## the gas-phase dissociative ionization e⁻ + RuH2(PF3)3 → RuH2(PF3)2⁺ (rearranged) + PF3 + 2 e⁻
ωB97M-V//ωB97X-D3(BJ) results
remark: not checked against measurements
thermochemical threshold energy at 0 K: 9.90 eV

## gas-phase electron-impact dissociative ionization e + OsO2Cl2 → OsOCl2⁺ + O + 2e
B2GP-PLYP-D3(BJ)//ωB97X-D3(BJ) results
remark: not checked against measurements
thermochemical threshold energy at 0 K: 14.04 eV

## gas-phase dissociative ionization e⁻ + HfCl2(OEt) → HfCl2 + OEt⁺ (rearranged) + 2 e⁻
B2GP-PLYP-D3(BJ)//ωB97X-D3(BJ) results
remark: not checked against measurements; spin-contaminated
thermochemical threshold energy at 0 K: 11.67 eV

## the gas-phase ion-pair formation e⁻ + Si(NCO)2 → Si(NCO)⁺ + NCO⁻ + e⁻
B2GP-PLYP-D3(BJ)//ωB97X-D3(BJ) results
remark: not checked against measurements
thermochemical threshold energy at 0 K: 8.10 eV

## gas-phase dissociative electron attachment e⁻ + ZnEt(NEt2) → ZnEt + NEt2⁻
ωB97M-V//ωB97X-D3(BJ) results
remark: not checked against measurements
thermochemical threshold energy at 0 K: 2.35 eV

## the gas-phase dissociative electron attachment e⁻ + BOCl → BCl⁻ + O
CCSD(T)//ωB97X-D3(BJ) results
remark: not checked against measurements
thermochemical threshold energy at 0 K: 8.19 eV

## gas-phase dissociative ionization e⁻ + CoCl2(tmeda) → CoCl(tmeda)⁺ + Cl + 2 e⁻, tmeda: tetramethylethylenediamine
r2SCAN-D4//ωB97X-D3(BJ) results
remark: not checked against measurements
thermochemical threshold energy at 0 K: 9.73 eV

## the gas-phase dissociative ionization e⁻ + Pd(allyl)(OH) → Pd(OH) + allyl⁺ + 2 e⁻
CCSD(T)//ωB97X-D3(BJ) results
remark: not checked against measurements
thermochemical threshold energy at 0 K: 11.14 eV